Calculated properties

Compound & Symmetry & Case & Theory & Result \\
\hline
orthorhombic Sc₄GaAs₅ & Imm2, #44 & keeping the In₄GaAs₅ lattice & r²SCAN & average nearest-neighbour interatomic distance 2.573 angstrom; Sc-site bond length averaged over the 4 nearest neighbours 2.634 angstrom \\
ZnS & P63mc & +3% biaxial strain in the (0001) plane, other dimensions held & r²SCAN & average nearest-neighbour interatomic distance 2.362 angstrom; shortest bond length from Zn to its first coordination sphere 2.361 angstrom; longest Zn bond length in the first coordination shell 2.389 angstrom \\
trigonal Ca₂YS₃ & P3̄m1, #164 & +3% [0001] uniaxial strain, lateral dimensions fixed & r²SCAN & average nearest-neighbour interatomic distance 2.827 angstrom; shortest bond length from S to its first coordination sphere 2.810 angstrom; longest S bond length in the first coordination shell 2.868 angstrom \\
cubic Pt₃Al & Fm3̄m, #225 & keeping the Cu₃Al lattice & r²SCAN & average nearest-neighbour interatomic distance 2.504 angstrom; Pt-site bond length averaged over the 8 nearest neighbours 2.504 angstrom \\
orthorhombic GaAl₃P₃Sb & Amm2, #38 & keeping the GaAl₃P₃As lattice & HSE & average nearest-neighbour interatomic distance 2.359 angstrom; Sb-site bond length averaged over the 4 nearest neighbours 2.517 angstrom \\
trigonal In₄PSb₃ & P3m1, #156 & keeping the In₄AsSb₃ lattice & r²SCAN & average nearest-neighbour interatomic distance 2.749 angstrom; P-site bond length averaged over the 4 nearest neighbours 2.689 angstrom \\
rhombohedral ScNaS₂ & R3̄m, #166 & keeping the ScInS₂ lattice & r²SCAN & average nearest-neighbour interatomic distance 2.752 angstrom; Na-site bond length averaged over the 6 nearest neighbours 3.105 angstrom \\
monoclinic Pb₂TiF₈ & C2/m, #12 & keeping the Sn₂TiF₈ lattice & rVV10 & average nearest-neighbour interatomic distance 2.073 angstrom; Pb-site bond length averaged over the 5 nearest neighbours 2.481 angstrom \\